LiTcO4 (Cmcm) by r²SCAN => bulk modulus K 29 GPa
MgNiGa2 (Cmcm), (010) surface, no spin by r2SCAN+rVV10 => specific surface energy 1.21 J m-2
CaLa3Hf2Ru2O12 (P1), (0 1 0) surface plane by r²SCAN => specific surface energy 1.35 J m-2
ZnBe3Te4 (I-42m) by r²SCAN => ΔHf -0.48 eV per atom